We ran HSE on the (100) facet of Pd1 Pt2 Ti2 (P4/mbm, no. 127) (film thickness 14.6 Å) and found that its near-Fermi-level density of states (DOS, window half-width ≈ 0.2 eV) is 0.417 states/eV per atom.

When Co on the Ni site (next to 4 Ni and 8 Pt) in Ni1 Pt1 (C2/m, no. 12) (1 out of 16) is calculated with r²SCAN+rVV10 (remark: doubtful: it includes the strain energy of another functional's geometry), the substitutional energy is -0.08 eV.

When Hf on the Zr site in Co2 Y1 Zr1 (P4/mmm, no. 123) (1 out of 8) is calculated with r²SCAN, the near-Fermi-level density of states (DOS, window half-width ≈ 0.4 eV) is 0.472 states/eV per atom, the degree of spin polarisation around EF is 35.67 %, the net spin magnetic moment per cell is 10.9 μ_B and the largest single-site spin moment (m_max) is 1.339 μ_B.

We ran GGA-PBEsol on bcc iron (Im-3m, no. 229) and found that its a-axis lattice constant is 2.785 Å, its density is 8.590 g/cm3, its mean nearest-neighbour distance is 2.411 Å and its minimum nearest-neighbour distance is 2.411 Å. When it is measured, a = 2.866 Å (bcc, polycrystal, 298 K, high-purity vacuum-melted iron) and the density is 7.86 g/cm³ (bc cubic, 293 K).

When a neutral As vacancy (4-fold site) in Sr2Pd4As3 (C2) (36-atom cell, from the pure elements) is calculated with r²SCAN, the energy of formation is 3.04 eV.

We ran r²SCAN on the (11-20) facet of Au1 Bi6 Pd1 (R-3, no. 148) (film thickness 3.5 Å) (remark: doubtful) and found that its near-Fermi-level density of states (DOS, window half-width ≈ 0.2 eV) is 0.651 states/eV per atom.

When B2 Ga1 (P6/mmm, no. 191) is calculated with OFR2, the near-Fermi-level density of states (DOS, window half-width ≈ 0.4 eV) is 0.171 states/eV per atom.

We ran GGA-PBEsol on the (100) facet of Ba2 Cr1 F1 O3 (P4/nmm, no. 129) (film thickness 3.9 Å) and found that its magnetic moment per atom is 0.43 Bohr magnetons per atom.

When S on the Sb site in Ca1 H1 Sb1 Zn1 (R3m, no. 160) (1 out of 8) is calculated with optB88-vdW (remark: doubtful: it includes the strain energy of another functional's geometry), the substitutional energy is -0.58 eV.

We ran PBEsol+DMFT on TaNbIn (I4mm) and found that its largest screened d-shell local moment in the paramagnetic phase is 0.131 μ_B, its max. d-shell μ_inst is 1.741 μ_B and its effective mass enhancement is 1.067.

We ran LDA on Ag3 In1 Se4 Ti1 (P-43m, no. 215) and found that its formation energy from the elements is -0.34 eV atom⁻¹.

When a neutral W vacancy (next to 6 Mo and 2 W) in Nb2W5Mo5 (C2/m) (36-atom cell) is calculated with r²SCAN, the average outward breathing displacement of the defect's nearest neighbours is 0.006 Å and the maximum atomic displacement in the host lattice is 0.029 Å.

We ran r²SCAN+rVV10 on C2 Cr4 La3 Lu1 Si4 (Amm2, no. 38) and found that its near-Fermi-level density of states (DOS, window half-width ≈ 0.4 eV) is 0.726 states/eV per atom and its ΔE_mix vs. I4/mmm La2Cr2CSi2 and I4/mmm Lu2Cr2CSi2 is 15.42 meV atom⁻¹.

We ran r²SCAN+D3(BJ)-ATM on a neutral P monovacancy (site 5 of 7) in Al3 In4 P7 (R3m, no. 160) (supercell of 42 atoms) (remark: doubtful: the moment doesn't fit the electron count, so bands are partly filled on this k-mesh) and found that its computed energy of the lowest unoccupied state relative to the highest occupied state is 0.000 eV.

We ran HSE on the (100) surface of LaMn2SiN (Cmcm) (7.6 Å film) (remark: not the ground state; doubtful) and found that its work function Φ is 3.33 eV.

We ran r²SCAN-L on neutral antisite Ir on the Ru sublattice in Al1 Ir1 Mo5 Ru1 (Pmm2, no. 25) (supercell of 32 atoms) and found that its near-Fermi-level density of states (DOS, window half-width ≈ 0.4 eV) is 0.635 states/eV per atom.

When Pt on the Au site (next to 2 Au, 2 In and 3 Sn) in Au4 In1 Sn2 (Pbam, no. 55) (1 out of 16) is calculated with r²SCAN+D3(BJ), the substitutional energy is -0.49 eV.

We ran GGA-PBEsol on neutral antisite Au on the Y sublattice in Al1 Au6 Y1 (C2/m, no. 12) (supercell of 32 atoms) and found that its average outward breathing displacement of the defect's nearest neighbours is -0.040 Å and its maximum atomic displacement in the host lattice is 0.125 Å.

We ran HSE on Mo on the Fe site in C3 Fe1 Sc3 (Cmcm, no. 63) (1 out of 4) and found that its near-Fermi-level density of states (DOS, window half-width ≈ 0.4 eV) is 0.193 states/eV per atom, its degree of spin polarisation around EF is 46.56 %, its net spin magnetic moment per cell is 9.988 μ_B and its largest single-site spin moment (m_max) is 2.835 μ_B.

We ran GGA-PBEsol on the (100) facet of Ca2 Mg1 Pd2 (Immm, no. 71) (film thickness 6.5 Å) and found that its specific surface energy is 1.02 J/m².

We ran HSE on the (11-20) facet of I1 O6 Pt1 Rb1 (P312, no. 149) (film thickness 10.4 Å) and found that its ionisation energy is 7.04 eV.

When Br on the Se site (site 6 of 8) in Hf1 Se8 Ta2 Zr1 (Cm, no. 8) (1 out of 16) is calculated with r²SCAN+rVV10, the a-axis lattice constant is 25.72 Å, the lattice parameter b is 3.625 Å, the c-axis length is 6.308 Å, the average bond length at the dopant site (3 nearest neighbors) is 2.791 Å and the relative change in volume per atom is 1.290 %.

We ran WC on the (100) surface of Ag2HgSiSe4 (I-42m) (5.8 Å film) and found that its ionisation energy is 5.36 eV.

When Ta3Mo2Fe (P4/mmm) is calculated with HSE, the computed band gap is 0.00 eV.